## RuRh3 in P63/mmc, (10-10) surface, 9.3 Å film
hybrid DFT (HSE06) results
work function Φ: 5.0 eV

## (010)-oriented MoPt2-type Pt2W surface, 3.9 Å film
DFT (LDA) results
work function Φ: 5.7 eV

## MnIr2Te6, (010) surface slab, about 8 Å thick (on the ordered crystal's own axes), with Rh for the outermost Ir
DFT (PBEsol) results
work function Φ: 4.7 eV

## La2Cu2GeSn in P-6m2, (11-20) surface, 8.8 Å film
vdW-DF3-opt1 results
work function Φ: 3.7 eV

## (001)-oriented PtBa4P surface in C2/c, 9.5 Å film
r2SCAN+SOC results
work function Φ: 2.3 eV

## (100)-oriented Cr7V surface in I4/mmm, 10.0 Å film
hybrid DFT (HSE06) results
work function Φ: 4.8 eV

## Pd2Pt4Mg2B, (101) surface slab, about 9 Å thick ({111} on the underlying cubic axes), with Ag for the outermost Mg
DFT (LDA) results
work function Φ: 5.5 eV

## CuI, neutral I-on-Cu antisite in a sheet, 36-atom cell
r2SCAN+D3(BJ)-ATM results
remark: doubtful: a label or description may not fit the structure that was computed
work function Φ: 5.1 eV

## TiHf3S4Se4, Y-for-Hf substitution (site 2 of 3) in a sheet, 1 in 9
r2SCAN+D3(BJ) results
remark: doubtful
work function Φ: 6.4 eV

## (0001)-oriented Sn2Ta surface in P6_222, 7.4 Å film
optPBE-vdW results
work function Φ: 4.4 eV

## MgScNi in P4/mmm, (101) surface, 9.1 Å film
DFT (LDA) results
work function Φ: 3.6 eV

## (101)-oriented Pd3Ca2 surface in P4/mbm, 10.7 Å film
MS-PBEl results
work function Φ: 2.8 eV